First-principles data

With PET-OMAD-S (machine-learned potential), we obtain for Cu2ZnZrS4 (I-42m) a Voigt–Reuss–Hill shear modulus of 18.68 GPa, a Hill Young's modulus EH of 52.09 GPa, an elastic stiffness c11 of 102.2 GPa, an elastic stiffness c12 of 78.34 GPa, an elastic stiffness c13 of 72.54 GPa and an elastic stiffness c33 of 92.15 GPa. With GGA-PBEsol, we obtain for InAlAsSb (Pmm2) a Voigt–Reuss–Hill shear modulus of 27.17 GPa and a Hill Young's modulus EH of 69.88 GPa. With PBE+D3(BJ), we obtain for LiBeP (P4/nmm) (on the lattice of LiBeAs) a Voigt–Reuss–Hill shear modulus of 36.54 GPa, a Hill Young's modulus EH of 86.86 GPa, an elastic stiffness c11 of 141.2 GPa, an elastic stiffness c12 of -2.69 GPa and an elastic stiffness c13 of 13.19 GPa. With PET-OMAD-S (machine-learned potential), we obtain for Hf5Nb3N8 (P2/m) a Voigt–Reuss–Hill shear modulus of 145.7 GPa, a Hill Young's modulus EH of 369.5 GPa, a Poisson's ratio (Hill) of 0.268, a longitudinal sound velocity vl (polycrystalline) of 6.186 km s⁻¹, a shear sound speed (polycrystalline) of 3.483 km s⁻¹ and a Debye temperature ΘD from the average sound velocity of 517.3 K. With PET-OMat-S (machine-learned potential), we obtain for TaNbCo4 (P-6m2) a Voigt–Reuss–Hill shear modulus of 97.93 GPa, a Hill Young's modulus EH of 253.9 GPa, an elastic stiffness c11 of 369.6 GPa, an elastic stiffness c12 of 138.8 GPa, an elastic stiffness c13 of 126.8 GPa and an elastic stiffness c33 of 348.8 GPa. Calculations on In2Al3P5 (Imm2) with GFN1-xTB (tight binding) yield a Voigt–Reuss–Hill shear modulus of 32.15 GPa and a Hill Young's modulus EH of 83.57 GPa. Calculations on LiBiPCl (Pmn2_1) with GGA-PBEsol yield a Voigt–Reuss–Hill shear modulus of 18.80 GPa, a Hill Young's modulus EH of 46.73 GPa, a Poisson's ratio (Hill) of 0.243, a longitudinal sound velocity vl (polycrystalline) of 3.288 km s⁻¹ and a shear sound speed (polycrystalline) of 1.916 km s⁻¹. Calculations on Y3AlN4 (Pm) with SevenNet-l3i5 (machine-learned potential) yield a Voigt–Reuss–Hill shear modulus of 44.70 GPa, a Hill Young's modulus EH of 119.4 GPa, a Poisson's ratio (Hill) of 0.336, a longitudinal sound velocity vl (polycrystalline) of 6.285 km s⁻¹, a shear sound speed (polycrystalline) of 3.124 km s⁻¹ and a Debye temperature ΘD from the average sound velocity of 415.5 K. With MACE-MPA-0 (machine-learned potential), we obtain for Mg2Zn3O5 (R3m) a Voigt–Reuss–Hill shear modulus of 44.75 GPa, a Hill Young's modulus EH of 119.9 GPa, an elastic stiffness c11 of 202.3 GPa, an elastic stiffness c12 of 93.27 GPa, an elastic stiffness c13 of 77.33 GPa and an elastic stiffness c33 of 219.6 GPa. In experiments on TiO2 (rutile, P42/mnm), the shear modulus is 112.4 GPa (ultrasonic) and the Young's modulus is 283 GPa (ceramic). Calculations on TiO2 (titanium(IV) oxide) (P3_121) with GGA-PBEsol yield a Voigt–Reuss–Hill shear modulus of 13.14 GPa, a Hill Young's modulus EH of 35.01 GPa, an elastic stiffness c11 of 59.27 GPa, an elastic stiffness c12 of 20.48 GPa and an elastic stiffness c13 of 24.85 GPa. Calculations on Ba2ZrPbO6 (P4/mmm) with WC yield a Voigt–Reuss–Hill shear modulus of 83.07 GPa, a Hill Young's modulus EH of 207.5 GPa, an elastic stiffness c11 of 243.1 GPa, an elastic stiffness c12 of 100.2 GPa and an elastic stiffness c13 of 68.94 GPa. Measurements on Sn3N4 (γ, spinel, Fd-3m) find a shear modulus of 64 GPa (nanoindentation). Calculations on Sn3N4 (tritin tetranitride) (I-43d) with GGA-PBEsol yield a Voigt–Reuss–Hill shear modulus of 39.49 GPa, a Hill Young's modulus EH of 101.0 GPa, an elastic stiffness c11 of 97.01 GPa, an elastic stiffness c12 of 65.70 GPa and an elastic stiffness c44 of 72.03 GPa. Calculations on CdHgS2 (Cm) with GGA-PBEsol yield a Voigt–Reuss–Hill shear modulus of 16.71 GPa, a Hill Young's modulus EH of 45.93 GPa, a Poisson's ratio (Hill) of 0.374, a longitudinal sound velocity vl (polycrystalline) of 3.645 km s⁻¹, a shear sound speed (polycrystalline) of 1.635 km s⁻¹ and a Debye temperature ΘD from the average sound velocity of 187.7 K. With MACE-MPA-0 (machine-learned potential), we obtain for HfNb (C2/m) a Voigt–Reuss–Hill shear modulus of 27.00 GPa and a Hill Young's modulus EH of 75.11 GPa. With PET-MAD-S 1.6 (machine-learned potential), we obtain for Ru3Al (Immm) a Voigt–Reuss–Hill shear modulus of 124.7 GPa, a Hill Young's modulus EH of 319.7 GPa, a Poisson's ratio (Hill) of 0.282, a longitudinal sound velocity vl (polycrystalline) of 6.359 km s⁻¹, a shear sound speed (polycrystalline) of 3.506 km s⁻¹ and a Debye temperature ΘD from the average sound velocity of 488.4 K. In experiments on Si (Fd-3m), the shear modulus is 63.7 GPa (diamond cubic, 300 K, square root of c44(c11-c12)/2 from single-crystal constants), the Young's modulus is 165 GPa (bulk), the C11 is 165 GPa (293 K), the C12 is 64 GPa (cubic, single crystal, 298 K) and the C44 is 79.57 GPa (single crystal, 298 K). Calculations on Si (elemental silicon) with r²SCAN yield a Voigt–Reuss–Hill shear modulus of 68.32 GPa, a Hill Young's modulus EH of 165.8 GPa, an elastic stiffness c11 of 167.0 GPa, an elastic stiffness c12 of 61.13 GPa and an elastic stiffness c44 of 81.03 GPa. With MACE-MPA-0 (machine-learned potential), we obtain for LiAg2Al (P4/mmm) a Voigt–Reuss–Hill shear modulus of 23.76 GPa, a Hill Young's modulus EH of 63.37 GPa, an elastic stiffness c11 of 73.78 GPa, an elastic stiffness c12 of 61.33 GPa, an elastic stiffness c13 of 54.63 GPa and an elastic stiffness c33 of 82.01 GPa. Calculations on YSc2In2N5 (Imm2) with GGA-PBEsol yield a Voigt–Reuss–Hill shear modulus of 112.2 GPa, a Hill Young's modulus EH of 280.7 GPa, a Poisson's ratio (Hill) of 0.250, a longitudinal sound velocity vl (polycrystalline) of 7.238 km s⁻¹ and a shear sound speed (polycrystalline) of 4.177 km s⁻¹. With PET-OMat-S (machine-learned potential), we obtain for Ge4SnC3 (P3m1) a Voigt–Reuss–Hill shear modulus of 58.50 GPa, a Hill Young's modulus EH of 144.6 GPa, an elastic stiffness c11 of 166.6 GPa, an elastic stiffness c12 of 48.18 GPa, an elastic stiffness c13 of 43.59 GPa and an elastic stiffness c33 of 223.9 GPa. With SevenNet-l3i5+D3(BJ) (machine-learned potential), we obtain for K3Cl2I (P-6m2) a Voigt–Reuss–Hill shear modulus of 7.32 GPa, a Hill Young's modulus EH of 18.95 GPa, an elastic stiffness c11 of 23.15 GPa, an elastic stiffness c12 of 12.03 GPa, an elastic stiffness c13 of 9.27 GPa and an elastic stiffness c33 of 31.24 GPa. With PET-OMat-S (machine-learned potential), we obtain for Li2GaVO4 (C2/m) a Voigt–Reuss–Hill shear modulus of 64.56 GPa, a Hill Young's modulus EH of 164.6 GPa, a Poisson's ratio (Hill) of 0.275, a longitudinal sound velocity vl (polycrystalline) of 6.873 km s⁻¹, a shear sound speed (polycrystalline) of 3.830 km s⁻¹ and a Debye temperature ΘD from the average sound velocity of 602.4 K. Calculations on Sn4GeC3 (P-43m) with PET-OMAD-S (machine-learned potential) yield a Voigt–Reuss–Hill shear modulus of 51.95 GPa, a Hill Young's modulus EH of 132.7 GPa, an elastic stiffness c11 of 147.2 GPa, an elastic stiffness c12 of 75.34 GPa, an elastic stiffness c44 of 66.56 GPa and a Poisson's ratio (Hill) of 0.277. With PET-OMat-S (machine-learned potential), we obtain for Hf4Ir7Co (C2/m) a Voigt–Reuss–Hill shear modulus of 91.86 GPa and a Hill Young's modulus EH of 244.4 GPa. Calculations on Hf2CoPt3Si4 (C222) with PET-OMat-S (machine-learned potential) yield a Voigt–Reuss–Hill shear modulus of 67.44 GPa and a Hill Young's modulus EH of 180.2 GPa.